{"formula": "HgCdO2 (mercury cadmium oxide)", "sg": "C2/m, #12", "xc": "r2SCAN meta-GGA", "bulk elastic modulus [GPa]": 57}